At the DFT (r2SCAN) level, B6 Eu2 Ir9 [P6/mmm, No. 191] shows an average volume per atom of 14 Å3/atom.
At the DFT (r2SCAN) level, Ga4 Hf5 [P63/mcm, No. 193] shows an average volume per atom of 19 Å3/atom.
According to RPBE against the same mixture, LiErRh2 [Fm-3m] (compare: mixture) has a RPBE reaction energy for formation from the competing phases of 47 meV atom⁻¹.
At the r²SCAN+U+rVV10 fit to orders, Monte Carlo level, Cl4 Cr1 K2 [Cmce, No. 64] shows a T_C from J_ij fitted to energies of spin configurations of 160 K.